{"compound": "zinc blende Zn0.67Mg0.33O with Y on 12.5% of the cation sites and compensating vacancies on 6.25% of the cation sites", "system": "stress-free, one quasi-random Zn23Mg16Y6O48 cell", "method": "r2SCAN", "remark": "not checked against measurements", "lattice parameter a [angstrom]": 4.597}
{"compound": "C", "space_group": "Fd-3m", "system": "Ru on C's site, charge +1, 1 unpaired electron, no free-carrier scattering", "method": "r2SCAN + T-matrix and Boltzmann transport", "remark": "this method missed its lab check on dopants that give free carriers; leaves out scattering by the defect's spin or reorientation; rough, as it's largely extrapolated to long waves; rough, as its electronic state depends on the k-points; sensitive to a small gap between the defect's levels", "κ_L at 300 K with 1 × 10²¹ defects/cm³ [W/m-K]": 116}
{"compound": "aqueous In-N scission with HF2⁻ as the etching species (In(NH2)2(NH3)-NHIn(NH2)2(NH3) cluster for InN)", "system": "3 added explicit waters, c(etchant) = 1 mol/L, via initial addition of the new group to the metal", "method": "LC-ωPBE-D3(BJ)/SMD//B3LYP-D4", "remark": "this method missed its lab check; the metal has fewer neighbors than in many solids, so may react far more easily than its film; the metal may hold too few waters; ωB97M-V's barriers on metals are below measured ones; forms with a further bridge, which can be much lower, were left out", "largest free energy barrier at 25 °C measured from the reactants or any preceding minimum [kJ/mol]": 53.5, "log10 of the pseudo-first-order Eyring rate constant per bond in s⁻¹ at 25 °C and 1 mol/L etchant": 3.4}
{"compound": "H-containing amorphous SiOCN (11 at.% H, simulated as Si40O40N18C10H14)", "system": "reaction Si-N + CH3OH → Si-OCH3 + H-N of one molecule with one Si-N bond, N bound to 3 Si is displaced from Si with 2 O and 2 N ligands, at a single representative 1.72 Å bond forming Si–N–Si angles of 122° and 127°", "method": "r2SCAN+rVV10", "remark": "barely checked against measurements; the glass is a bond-switching model; other bonds change too; probably about 0.2 eV too low, to judge by coupled cluster on molecules; the attacked bond doesn't fully break", "transition state energy E_TS (referenced to the free gas and pristine glass) [eV]": 2.39, "E_TS − E(lowest state of the molecule beside the bond) [eV]": 2.63}
{"compound": "Si dangling bond (backed by two C and one O) with added H near the interface of SiO2 on 3C-SiC(001)", "system": "0.8 Å into the 3C-SiC from interface 1", "method": "HSE06", "remark": "one site in one model; shallow levels aren't counted; a lower structure may be missing", "stable charge across the gap of 3C-SiC [e]": 0.00}
{"compound": "amorphous InGaZnO_x (In/Ga/Zn molar ratio 3/1/1)", "system": "O atom (of a hydroxyl; neighbours In at 2.12 Å (which has 6 O), In at 2.28 Å (5 O); H at 0.984 Å; 0.98 Å from the defect) at interstitial H (charge -1; as a hydroxyl; nearest metals Ga at 2.4 Å, In at 2.5 Å, In at 2.6 Å, Ga at 2.9 Å and In at 3.1 Å)", "method": "r2SCAN", "remark": "such values missed their lab check; a learned potential made the glass; it may ionize in a larger cell; metals trap two of the electrons, and in HSE06 such forms are almost never as stable as charge +1; includes a lasting rearrangement of the glass; the sign means little, as η is near 1", "¹⁷O NMR quadrupolar coupling parameter C_Q [MHz]": -4.32, "quadrupole asymmetry parameter η": 0.99}
{"compound": "amorphous InGaZnO_x (In/Ga/Zn molar ratio 1/3/6)", "system": "O atom (bonded to 2 In and 1 Ga; 1.66 Å from the defect) at interstitial H (charge -1; as a hydroxyl; nearest metals Ga at 2.5 Å, Zn at 2.5 Å, In at 3.0 Å, In at 3.0 Å and Ga at 3.0 Å)", "method": "r2SCAN", "remark": "not checked against measurements; a learned potential made the glass; it may ionize in a larger cell; metals trap two of the electrons, and in HSE06 such forms are almost never as stable as charge +1; without the cell's charged background, about 0.2 eV higher per unit of positive charge; with the core hole its sign may differ", "ΔE_B(O 1s, initial state) with respect to the pristine-film O average [eV]": -0.19, "initial-state O 1s core-level binding energy shift relative to the same atom in the defect-free structure [eV]": 0.32}
{"compound": "otherwise H-saturated Ge(001)(2×1)", "system": "reaction Si2H5* + H* → SiH2* + SiH4(g) (elimination from an adsorbed fragment; the group's SiH3 leaves with the other site's H, and its Si atom bonds to that site) at the two atoms of one dimer (Ge-Si2H5 and Ge-H), lateral cell area of 2.56 nm²", "method": "transition-state theory on r2SCAN+rVV10", "remark": "not checked against measurements; a lower path may exist; a spin crossing wasn't calculated", "log10(k/s⁻¹) at 300 °C": -5.1, "log10(k/s⁻¹) at 400 °C": -2.2, "log10(k/s⁻¹) at 500 °C": -0.1}
{"compound": "short-circuited W(110)/Hf0.5Zr0.5O2(001)/W(110) capacitor with a polar Pca2_1 film", "system": "8 cation planes thick, ordered alloy, bcc W strained to fit the film, single domain, polarization counted from cubic fluorite, with Sn in place of all the outermost cations at its top interface, polarized away from the top interface", "method": "r2SCAN+rVV10", "remark": "not checked against measurements; an interface reacted", "through-thickness electric field in the film (positive along P, negative against it) [MV/cm]": -1.2}
{"compound": "zinc-blende Si0.5Ge0.5", "space_group": "F-43m", "system": "substitutional gold on the silicon site, an ordered alloy, charge 0, spin 1/2, about Cs symmetry, nucleus: Si with 4 Ge at 2.40 to 2.42 Å, 4.5 Å from the atom with the most spin, mean of 2 alike", "method": "HSE06", "remark": "not the lowest state that a search found; the ground state is unsure; sensitive to the k-mesh", "local spin population from Voronoi analysis [electrons]": 0.009, "local s-channel spin population (PAW-sphere projection) [electrons]": 0.001, "p-orbital spin population in the atom's PAW sphere [electrons]": 0.005, "d-projected spin magnetization within the atom's PAW sphere [electrons]": -0.001}
{"compound": "zinc-blende ZnS(110) with 1 ML of H2S (one per surface Zn), one-third dissociated into SH and H", "system": "those unreacted S-H bonds that were held in place (4 per cell) around the step S-H* + HfCl4 → S-HfCl3* + HCl, A_cell = 1.2 nm²", "method": "finite-field PBEsol", "remark": "not checked against measurements; the product may have lower forms; each bond is taken as a local mode", "total stretching-mode intensity I_IR after the reaction step (surface-normal field) [km/mol]": 32}
{"compound": "N2H4* dissociation to 2 NH2* on the Mo(110) surface covered with 12.5 CO per nm²", "system": "lateral cell area: 1.12 nm²", "method": "harmonic transition-state theory on RPBE//rev-vdW-DF2", "remark": "the reactant is unbound in this method, so this means little", "log10 of the forward rate constant in s⁻¹ at 200 °C": 0.7, "log10 of the forward rate constant in s⁻¹ at 300 °C": 3.0, "log10 of the forward rate constant in s⁻¹ at 400 °C": 4.6}